Calculated properties

Crystal  Space group  System  Theory  Remark  Result
tetragonal TiRhAl2  P4/mmm  -  DFT (PBEsol)  -  average volume per atom 14.5 Å3/atom
tetragonal ordered Y3HgAl0.5In1.5  I4mm  -  DFT-LDA  doubtful: it includes the strain energy of another functional's geometry  ΔHf -0.65 eV per atom
hexagonal ZrNiCuAl  P-6m2  -  HSE06 hybrid DFT  -  average volume per atom 14.9 Å3/atom
monoclinic InGa5Te3Se3  Cm  uniaxial strain ∥ [010]: -2%  HSE06+D3(BJ)  -  calculated lowest direct bandgap 1.747 eV; strain energy 2.603 meV per atom; applied uniaxial stress (σ > 0 for tension) -1.589 GPa
rhombohedral CaIn2TiO6  R3  -  r2SCAN+D3(BJ)  -  mean clamped-ion dielectric constant 4.549; polarization-averaged long-wavelength refractive index 2.133; extraordinary minus ordinary refractive index -0.079
cubic In4Cu4BiSb3  P-43m  -  HSE06 hybrid DFT  -  average volume per atom 22.8 Å3/atom
orthorhombic ScCoIr2B2  Cccm  -  HSE03  -  average DOS within approximately ±0.4 eV of the Fermi level 0.279 states/eV per atom
TiW3  P4/mmm  -  HSE06 hybrid DFT  -  average DOS within approximately ±0.2 eV of the Fermi level 0.589 states/eV per atom; mean Fermi velocity ⟨vF⟩ 6.595 10⁵ m/s
tetragonal SnGe2  I4_1/amd  -  DFT (PBEsol)  doubtful; metallic, and in good metals electrons carry most of the heat; the lattice part leaves out scattering by electrons, so may be too high  c-axis κ_lat at 300 K 19.36 W m-1 K-1
TiZrInGa  P4mm  -  AM05+SOC  -  average DOS within approximately ±0.2 eV of the Fermi level 0.770 states/eV per atom; mean Fermi velocity ⟨vF⟩ 3.380 10⁵ m/s
SrSe4  Cmmm  -  TM  -  ΔHf -0.74 eV per atom
orthorhombic ordered Ba0.5Sr0.5SbO2Cl  Amm2  -  G0W0+BSE  -  lowest direct exciton binding energy 0.703 eV; 589 nm refractive index with excitonic contributions included 2.066
CsRbAu2O4  Amm2  -  r2SCAN+D3(BJ)-ATM  -  mean clamped-ion dielectric constant 3.412; polarization-averaged long-wavelength refractive index 1.847
HgZnCdSe3  Cc  -1% uniaxial strain along [010]  PET-OMat-S (machine-learned potential)  without LO-TO splitting  ω_max(Γ) 196 cm⁻¹
tetragonal Mg2TiGa  P4/mmm  -  MACE-MPA-0 (machine-learned potential)  -  compression modulus 67 GPa
orthorhombic BaRaSe2  Pmmn  (2,2) superlattice  GAM  -  average volume per atom 40.4 Å3/atom